Compound & Case & Theory & Remark & Harm. freq. [cm^-1] \\
\hline
α-cristobalite SiO$_2$(101) surface with 4.9 single silanol groups per nm² & band of the Hf-O stretch of O bonded to Hf and Y (one mode per cell) at the reacting site after the step Y-O-H* + HfCl4 → Y-O-HfCl3* + HCl (earlier: YCp3 binds at O-H and loses Cp as CpH, then H2O replaces the grafted group's Cp with OH, releasing CpH (twice)), 1.6 nm² cell & rev-vdW-DF2 & such values missed their lab check in r2SCAN+rVV10; one OH had gained or lost an atom beforehand, which the equation doesn't show; the product may have lower forms & 810 \\